Computed values

clean (10-10)-oriented AlN surface, surface Al atom (bonded to 3 N, and to N of the adsorbate; 0.1 Å above the adsorbate-free surface's top heavy atom; Al-N 1.87 to 1.89 Å, Al-adsorbate N 1.87 Å; one of 2 alike) beside reacted Sn(NMe2)4 (split into C4H12N2Sn (on Al and N), C2H6N (on Al and N) and C2H6N (on Al)), adsorbed at a surface density of 0.59 × 10¹⁴ per cm²; r²SCAN on r²SCAN+rVV10 geometries (remark: other products may be lower); Bader charge of Al (ground state) 2.40 e; Bader charge of Al (with the core hole, counting its charge) 2.71 e